First-principles data

[rev-vdW-DF2//r2SCAN+rVV10] bare Ru(0001), reaction HfCl4 → HfCl3* + Cl* at a full inhibitor layer of butanethiol (bound by BuSH → C4H9S* + ½ H2; 5.7 per nm²), less one molecule per cell,, 1.57 nm² cell (remark: not checked against measurements): energy change of reaction from isolated reactants to adsorbed products = -0.77 eV
[r2SCAN+rVV10] initially clean InP(110) with 8.2 adsorbed HF molecules per nm², in-plane supercell area: 1.47 nm2 (remark: a rebuilt layer, which a real surface needn't reach; from a provisional projection): initial mean ICOHP of intact P–In backbonds, surface P later bonded to 2 added H = -5.07 eV, post-modification mean ICOHP of surviving back bonds to In at surface P bonded to 2 added H = -4.74 eV
[r2SCAN] amorphous In-Ga-Zn oxide (In:Ga:Zn = 4:2:3), O atom (bonded to 2 In and 2 Ga; to 2 In and 1 Ga without the defect; 3.50 Å from the defect) at an O vacancy holding one H (charge -1; as H on metal; the missing O was bonded to 1 In, 1 Ga and 1 Zn; nearest metals Ga at 1.4 Å, In at 1.8 Å, Zn at 2.2 Å, In at 3.2 Å and Zn at 3.3 Å) (remark: not checked against measurements; a learned potential made the glass; it may ionize in a larger cell; metals trap two of the electrons, and in HSE06 such forms are almost never as stable as charge +1; without the cell's charged background, about 0.2 eV higher per unit of positive charge; with the core hole its sign may differ): initial-state ΔBE(O 1s) vs. the O mean in the defect-free film = -0.12 eV, ΔEB(O 1s, initial state) with respect to the same site in the defect-free cell = -0.18 eV
[rev-vdW-DF2] Sc(C2H4)Cp2 adsorbed on Al/Sc-terminated Al3Sc(111): net atoms-in-molecules (AIM) charge of the adsorbate = -0.60 e, adsorbate-induced work function change, one adsorbate per 2.03 nm² = -0.52 eV, highest harmonic wavenumber of the adsorbate = 3152 cm-1
[LDA on r2SCAN+rVV10 geometries] polar orthorhombic Pca2₁ Hf₀.₅Zr₀.₅O₂ with Y on an Hf site paired with a vacant O site at the 180° domain wall on (010), unchanged tetragonal pattern, no offset of the polar layers, alternating (001) cation layers, defect complex of charge +1 at (0, 0, 0) and (0.25, -0.25, -0.25) in the nonpolar parent's unit cell, 3-coordinated O site, one complex per 53 Å² of domain wall, wall propagating by O shifts within the same cation tetrahedron (remark: not checked against measurements): DW migration barrier, defect-free, same wall area = 0.080 eV
[r2SCAN ΔSCF on r2SCAN+rVV10 geometries] clean CoSi₂(111) surface with Si–Co–Si trilayer termination, Cl atom (bonded to Si and Co of the surface) of reacted Si2Cl6 (split into Cl5Si2 (on Co) and Cl (on Co and Si)), areal coverage of 0.91 per square nanometer (remark: its lab check passed, but had no case like this; other products may be lower): Cl 2p3/2 binding energy (referenced to the Fermi level, calibrated to one measured line) = 198.73 eV
[optB88-vdW//rev-vdW-DF2] surface reaction MoO(NH₂)Cl₄(ads) → MoO(NH)Cl₄(ads) + H(ads) on the Mo/N-terminated (001) plane of β-Mo₂N (remark: this method puts whole depositions too far uphill): reaction energy for separately adsorbed reactants and products = 0.21 eV
[r2SCAN] a-InGaZnO₄, Ga atom (bonded to 4 O; 3.55 Å from the defect) at interstitial H (charge +1; as a hydroxyl; nearest metals In at 2.6 Å, In at 2.7 Å, Ga at 3.0 Å, Ga at 3.0 Å and Zn at 3.4 Å) (remark: not checked against measurements; a learned potential made the glass; without the cell's charged background, about 0.2 eV higher per unit of positive charge; with the core hole its sign may differ): initial-state ΔBE(Ga 1s) vs. the Ga mean in the defect-free film = 0.03 eV, ΔEB(Ga 1s, initial state) with respect to the same site in the defect-free cell = 0.05 eV
[ωB97M-V//ωB97X-D3(BJ)] reaction Si(O)H⁺(g, rearranged) → SiO⁺(g) + H(g) (remark: not checked against measurements): dissociation energy at 0 K = 6.31 eV
[HSE06 on r2SCAN+rVV10 geometries] substrate-free HfO₂ film with a thickness of 6 cation layers, cut parallel to the (010) plane of the polar Pca21 crystal, P ∥ c, 1 × (O → 2 Cl) per face, 26 Å² cell (remark: not checked against measurements): E_surf (mean of both faces, relative to the crystal and free HCl and H2O at 0 K) = 1.1 J m-2, total energy referenced to the monoclinic (P21/c) bulk crystal and isolated HCl and H₂O at T = 0 K = 384.8 meV per cation, polymorph energy of the bulk from which the slab was cut, measured from the monoclinic (P21/c) bulk = 72.4 meV per cation, ΔE per O → 2 Cl exchange vs. the bare slab (HCl in, H₂O out, negative if favorable) = -1.294 eV, magnitude of the vacuum-level step across the film = 0.00 eV, IE shift vs. bare film (from bulk Ev, avg. of both faces) = 1.09 eV
[HSE06] 4H-silicon carbide [P6₃mc], B_C–Oᵢ complex, 4H polytype, charge 0, spin 1/2, on the hexagonal site of C, about Cs symmetry, nucleus: Si with 4 C at 1.88 to 1.89 Å, 4.66 Å from the atom with the most spin (remark: this charge is never the stable one; the isotropic part lacks core polarization): ²⁹Si principal hyperfine coupling constant (smallest in magnitude) = -29.3 MHz, ²⁹Si hyperfine parameter A2 (principal values ordered by magnitude) = -30.2 MHz, largest-magnitude principal component of A(²⁹Si) = -44.2 MHz
[PBE0-D3(BJ)/SMD//B3LYP-D4] hydrolytic cleavage of the boron–nitrogen bond of the SiBN model compound B(OH)₂-NHSiH₃ facilitated by aqueous H₃PO₄, associative pathway, 3 additional explicit waters, etchant concentration 1 mol/L (remark: this method missed its lab check; the change with temperature is unreliable): log10 k (Eyring, per bond, k in s⁻¹, 80 °C, 1 M etchant) = 2.4, log10 k (Eyring, per bond, k in s⁻¹, 160 °C, 1 M etchant) = 2.6
[rev-vdW-DF2 on r2SCAN+rVV10 geometries] organosilicate glass (SiCOH) with one methyl group to three Si (modelled as Si30C10O55H30), reaction Si-CH3 + NH3 → Si-NH2 + CH4 of one molecule with one Si-CH3 bond, at one 1.83 Å bond picked for a low product, with the attacked Si bonded to 3 O and 1 C, and the leaving C to 3 H and 1 Si at angles of 109°, 112° and 113° to the bond (remark: barely checked against measurements; the glass is a bond-switching model; probably about 0.2 eV too low, to judge by coupled cluster on molecules): barrier height ΔE‡ relative to the infinitely separated molecule and glass = 1.95 eV, reaction barrier measured from the molecule's most stable state beside the bond = 1.98 eV
[transition-state theory with Eckart tunneling on ωB97M-V//ωB97X-D3(BJ)] gas-phase abstraction Ru(CH2CHCHCH2)(PhEt) + OH → Ru(cyclo[C(CH2CH2)CHCHCHCHCH])(CH2CHCHCH2) + H2O, PhEt: ethylbenzene (remark: not checked against measurements; overstated, as the saddle lies below the reactants): log₁₀ reaction probability per collision (100 °C, high-pressure limit) = -3.0, log₁₀ reaction probability per collision (200 °C, high-pressure limit) = -3.3, log₁₀ reaction probability per collision (300 °C, high-pressure limit) = -3.5, log₁₀ reaction probability per collision (400 °C, high-pressure limit) = -3.6
[ωB97X-D3(BJ)] gaseous GeCl2(OtBu)⁻, singlet, anion of: (tert-butoxo)dichlorogermanium: central atom–ligand distance d(Ge–Cl) = 2.341 Å, R_Ge–O = 1.822 Å, angle between two Ge–Cl bonds = 96 °, smallest chlorine–germanium–oxygen angle = 100 °, max. bond angle Cl-Ge-O = 101 °
[r2SCAN with HSE06 band edges] rutile magnesium fluoride, point defect La_Mg, Δμi = 0 for all elements, relative to the elemental phases (remark: not converged with the cell's size; not checked against measurements): formation energy (EF = Eg/2) = -0.91 eV, thermodynamically stable charge state at EF = E_VBM + Eg/2 = 1 e